Computed values

AgZnInTe3 in Cm by HSE06 → net moment 0.00 μB per atom
Au3PTe2S2 in Pmn21, no spin by r²SCAN → energy of formation 0.04 eV per atom
BeCd2CaO4 in I-42m, No. 121 by r²SCAN → energy of formation -2.02 eV per atom
perovskite AlTi3N, wavelength: 633, thickness: 10 by PBEsol → mean absorption of a small sphere in water from 400 to 700 nm 11.6 μm² per μm³, mean absorption of a small sphere in water from 700 to 1350 nm 5.5 μm² per μm³, mean ε2 of the transitions between bands from 800 to 2500 nm 27.2